First-principles data

DFT-r2SCAN predicts that an O atom (bonded to 3 Ga and 1 Zn; 2.91 Å from the defect) at interstitial H (charge -1; as a hydroxyl; nearest metals Ga at 2.4 Å, Ga at 2.6 Å, Ga at 2.8 Å, Ga at 2.9 Å and Ga at 3.1 Å) in a-GaZnO (Ga:Zn = 2:1) (remark: not checked against measurements; a learned potential made the glass; metals trap two of the electrons; without the cell's charged background, about 0.2 eV higher per unit of positive charge; with the core hole its sign may differ) has an initial-state O 1s binding energy relative to the average for oxygen in the defect-free film of 0.25 eV and an initial-state O 1s core-level binding energy shift relative to the same atom in the defect-free structure of 0.01 eV. DFT-HSE06 gives an As vacancy near the interface of Al2O3 on As-terminated GaAs(001) (9.4 Å into the GaAs from interface 1, the upper As-terminated (001) face of GaAs against Al2O3, at a site bonded to 4 Ga) (remark: one site in one model) a M_tot (spin) for charge state 0 of 1 μ_B, a nearest Ga–Ga spacing across the vacancy for q = 0 of 2.84 angstrom and a largest local magnetic moment by Hirshfeld analysis, on Ga, charge state 0 of 0.33 μ_B. r2SCAN+rVV10 predicts that (001)-oriented polar orthorhombic Hf0.5Zr0.5O2 (space group Pca2_1) between short-circuited hafnium-terminated HfN(111) electrodes (8-cation-layer ordered-alloy film, NaCl-type HfN coherently strained to it, single domain, atomically abrupt interfaces, cubic fluorite as the polarization reference) (remark: the same calculation in HSE06 missed its lab check; the electrode is strained by up to 5.3%; the film became distorted at an interface) has an electron Schottky barrier height with polarization pointing toward the interface of 0.41 eV. HSE06-D3(BJ)//r2SCAN+rVV10 predicts that the etch step (*N)(*O)2Si(NH2) + HF(g) + HF(g) → (*N)(*O)SiF(NH2) + *OH + HF(g) (HF breaking the Si-O back bond, with a second HF as the proton's relay) on amorphous Si2N2O with 1.7 × 10¹⁴ NH2/cm², 3.4 × 10¹⁴ OH/cm² and 3.4 × 10¹⁴ NH/cm² (site: Si, initial bonds: O 1.63 Å, O 1.64 Å, N 1.71 Å, N 1.72 Å, bond broken: 1.63 Å, cell area: 1.18 nm²) (remark: not checked against measurements; a better way to the gas may need less; its edge-sharing tetrahedra may be unusually reactive; one patch of a glass that a learned potential made; one site of one small amorphous model; the surface is metastable, as it has a lower form) has a desorption energy of the gas-phase product of 0.65 eV. harmonic transition-state theory on r2SCAN+rVV10//rev-vdW-DF2 predicts that the reaction Rh(CH2CHCH2)(CO)2* → Rh(CH2CHCH2)(CO)* + CO* on Si-terminated MnP-type RhSi(011) (axes b < a < c) precovered with 20.2 Rh per nm² (1.58 nm² surface supercell) (remark: the same calculation in rev-vdW-DF2 missed its lab check on clean surfaces' barriers; the surface itself rearranges; may be too fast, as any rise to the separated fragments isn't counted) has a log10 of the reactive sticking probability at 300 °C of 0.0. HISS gives N on O's site in HfZrO4 (Pc) (on the O site with 2 Hf + 1 Zr neighbours at a mean 2.11 Å, net spin 1 μB at charge +2 and 0 μB at charge +1, in a metastable form at charge +1) (remark: such barriers missed their lab check, and real ones can be far lower) a classical thermal barrier for electron capture from the 1D configuration-coordinate model, starting charge state +2 of 1.33 eV and an Eb (Marcus), electron capture, q = +2 of 1.07 eV. DFT-HSE06 predicts that a Ti–Ba defect pair (Ti_Hf–Ba_Hf) in monoclinic HfO2 (charge -3, spin 1/2, about C1 symmetry, nucleus: Ti with 6 O at 1.83 to 2.24 Å, part of the defect and with the most spin) has a Voronoi atomic spin population ρ of 0.906 electrons, a s-orbital spin population in the atom's PAW sphere of 0.005 electrons, an atomic p spin population ρp (PAW sphere) of 0.008 electrons and a Nd↑ − Nd↓ in the atom's PAW sphere of 0.870 electrons. HSE06 ΔSCF on r2SCAN+rVV10 geometries gives an O atom (bonded to H and C) of intact adsorbed HCOOH on bare Si0.5Ge0.5(100), with buckled dimers (p(2×2)) (coverage 0.82 per nm²) (remark: one random arrangement of the alloy; less sure, as electrons probably drifted into a level that the hole pulls down) an O 1s core-level binding energy (CLBE, from the surface's pre-adsorption vacuum level, aligned to one measured peak) of 538.96 eV. DFT-r2SCAN predicts that an O atom (bonded to 3 In at 2.08 to 2.16 Å) in a-In–Ga–Zn–O with cation ratio In:Ga:Zn = 2:1:1 (no defects, quench #8) (remark: such values missed their lab check; a learned potential made the glass) has a C_Q(¹⁷O) of -3.00 MHz and an EFG asymmetry parameter η of 0.85. DFT-r2SCAN predicts that Sc on Ga's site next to interstitial N in wurtzite GaN (P63mc) (net spin 1 μB at charge +2 and 2 μB at charge +1) (remark: one charge would lose its carrier to a band; from an extrapolated curve; such values missed their lab check) has a ΔE_rel at q = +2, initial geometry q = +1 of 0.74 eV and a Huang–Rhys factor S for relaxation in charge state +2 from the geometry of charge state +1 of 17. optB88-vdW//rev-vdW-DF2 predicts that the reaction Mo((CH3)3CN)2(N(CH3)2)2* → Mo((CH3)3CN)(N(CH3)2)2* + (CH3)3CN* on Mo(321) precovered with 3.0 N(CH3)2 per nm² (1.67 nm² surface supercell) (remark: the same calculation in rev-vdW-DF2 missed its lab check on clean surfaces' barriers; the program warned about an electronic state; an adsorbed state may be short-lived; the saddle has no imaginary mode on a rigid slab) has a reaction barrier measured from the adsorbed reactant of 1.65 eV. HISS gives an O–Al defect pair (O_i–Al_Si) in Si (M_tot = 1 μ_B at q = 0, M_tot = 0 μ_B at q = -1) (remark: one charge is never the lowest (negative U); from an extrapolated curve; such values missed their lab check) a ΔE_rel at q = 0, initial geometry q = -1 of 0.25 eV and a Huang–Rhys factor S for relaxation in charge state 0 from the geometry of charge state -1 of 10. RPBE on rescaled r2SCAN geometries gives cleavage through a sheet of Cr on Ru sites in the (0001) plane of Ru (P63/mmc) (3.95 Cr per nm² or 1 per 4 primitive cells of the plane, neutral cell, cut between atomic planes 2.13 Å apart) (remark: not checked against measurements; may be of another magnetic state) a change in unrelaxed cleavage energy per Cr atom with respect to the pristine crystal of 0.00 eV, a peak cohesive stress in unrelaxed cleavage, approximated by the stress at r2SCAN's peak-stress opening of 34.1 GPa and a relative shift of the maximum traction from the pure-crystal value, estimated at the opening of maximum traction in r2SCAN of -2.4 %. HSE06 ΔSCF on r2SCAN geometries gives the O atom (of those within 4 Å) whose 1s level changes most at an O vacancy holding one H (charge +1) in a-In–Ga–Zn–O with cation ratio In:Ga:Zn = 1:3:2 (remark: not checked against measurements; a learned potential made the glass; without the cell's charged background, about 0.2 eV higher per unit of positive charge; some sites include a lasting rearrangement of the glass) a mean shift in O 1s core-electron binding energy (ΔCEBE) across the 3 sites whose first coordination shell is 1 In, 2 Ga and 1 Zn, measured from the O average in the defect-free film of 0.46 eV. DFT-PBEsol predicts that a cluster of 2 Bi atoms on the bare GaAs(110) surface (not reacted with the substrate) (remark: the same calculation in r2SCAN+rVV10 missed its lab check) has a relative energy of the upright or heaped isomer with respect to the flat-lying isomer of 1.18 eV. HSE06-D3(BJ)//r2SCAN+rVV10 predicts that the reaction O-W(NtBu)2(NMe2)* + H2O → O-W(NtBu)(NHtBu)(NMe2)(OH)* (addition across a double bond; following O-H* + W(NtBu)2(NMe2)2 → O-W(NtBu)2(NMe2)* + HNMe2; the grafted W is bonded to one O of the surface) on (101)-oriented alpha-cristobalite SiO2 with a silanol number of 4.9 OH/nm2 (all single silanols) (1.63 nm² surface cell) (remark: not checked against measurements) has a ΔE_ads of the pre-reaction complex (negative when bound) of -0.74 eV, a ΔE_rxn (separated reactants → product) of -0.64 eV and a reaction energy referenced to the separated reactants, for the most favorable site found of -0.74 eV. DFT-r2SCAN predicts that an O atom (of a hydroxyl; neighbours Ga at 1.87 Å (which has 4 O), Ga at 1.91 Å (4 O); H at 0.988 Å; 0.99 Å from the defect) at two interstitial H from a split H2 (charge 0; as one H on metal and a hydroxyl; the metals nearest to either H are Ga at 1.6 Å, Ga at 2.4 Å, Ga at 2.5 Å, Zn at 2.8 Å and Ga at 3.0 Å) in a-GaZnO (Ga:Zn = 5:1) (remark: such values missed their lab check; a learned potential made the glass) has a C_Q(¹⁷O) of 7.60 MHz and an EFG asymmetry parameter η of 0.46. r2SCAN+rVV10 predicts that a single Hf adatom on Al(111) (remark: this method missed its lab check on metal adatoms) has an adatom adsorption energy, E_ads = E(slab+atom) − E(slab) − E(atom) of -4.074 eV. RPBE//r2SCAN+rVV10 predicts that the reaction GeCl2(g) → GeCl2* (addition to dangling bonds; the Ge atom bridges the two sites) at the two atoms of one dimer (bare Ge and bare Ge) on Ge(001)-(2×1) with all other surface sites capped by Cl (surface cell area 2.56 nm²) (remark: not checked against measurements) has a ΔE_rxn from the separated reactants to the product of 0.08 eV. r2SCAN+rVV10 gives a shorted MIM capacitor with a wurtzite ZnO(0001) dielectric and Ta(110) electrodes (8 cation planes thick, bcc Ta strained to fit the film, single domain, at the interface that the polarization points toward) (remark: not checked against measurements; an electrode reconstructed; an interface reacted; the film reconstructed here) a height of the first electrode layer above the film's outermost cations of 2.71 angstrom, a rumpling of the electrode's first atomic plane of 0.48 angstrom, an electrode Bader charge (half nearest the interface) of 10.78 e/nm², an average Bader charge per O atom in the film's outermost O layer of -1.30 e and a max. height of film O above the film's terminating cation layer of 2.88 angstrom. r2SCAN ΔSCF on r2SCAN+rVV10 geometries predicts that a C atom (in C12H29N3Ta; bonded to 2 H, N and C; one of 4 alike) of the adsorbed product of the step O-H* + Ta(NtBu)(NEt2)3 → O-Ta(NtBu)(NEt2)2* + HNEt2 on OH-terminated amorphous InGaZnO4 (6.9 OH nm⁻²) (adsorbed at an areal density of 0.86/nm²) (remark: its lab check passed, but had no case like this; one small patch, and a learned potential made the glass; the surface is metastable, as it has a lower form; the product may have lower forms) has a C 1s core-level binding energy (CLBE, from the surface's pre-adsorption vacuum level, aligned to one measured peak) of 290.25 eV. DFT-r2SCAN gives vacant N site near the boundary between SiO2 and GaN(1-100) (1.7 Å into the GaN from interface 1, total charge +1, reaction: the N vacancy + H2 → 2 H on its cations) (remark: one path at one site in one model; may include a change elsewhere in the stack; only H's modes are counted, with one too many at the saddle; not checked against measurements) a zero-point energy contribution to the forward reaction barrier for hydrogen (¹H) of -0.055 eV, a ΔZPE of the forward barrier for D of -0.039 eV, a zero-point energy correction to the reverse barrier for hydrogen of -0.010 eV, a ΔZPE‡_rev (D) of -0.007 eV, a zero-point energy correction to the reaction energy, with hydrogen of -0.045 eV and a zero-point energy correction to the reaction energy, with deuterium of -0.032 eV. rev-vdW-DF2 gives the surface reaction Ni(PF3)4(ads) → Ni(PF3)3(ads) + PF3(ads) on Ni/Si-terminated NiSi(111) with preadsorbed Si at a coverage of 2.6 nm⁻² (1.54 nm² surface supercell) a transition-state Ni–P bond length for the bond being broken of 2.78 angstrom, an abs(ν_imag) at the TS, rigid slab of 93 cm^-1, a net adsorbate charge at the transition state from Bader analysis of -0.15 e and an E_ZPE(TS) − E_ZPE(IS) of -0.05 eV. DFT-PBEsol predicts that wurtzite AlN with 8.33% Ca and 8.33% Ti on the cation sublattice (ε = +1% (biaxial), (0001) film, Al40Ca4Ti4N48 SQS supercell, collective wurtzite-to-wurtzite inversion via the layered-hexagonal geometry) (remark: not checked against measurements) has a ferroelectric switching barrier of 254.5 meV per formula unit, a total energy change on polarization reversal with the dopant configuration frozen of 14.0 meV per formula unit and a half of the polarisation reversal 2P_s along the c-axis of 120.3 μC/cm².